1. gaseous Hf(SiCl3)(NMe2)3, name: tris(dimethylamido)(trichlorosilyl)hafnium: ωB97M-V without VV10//ωB97X-D3(BJ) (remark: not checked against measurements) mean static electronic polarisability 32.0 Å^3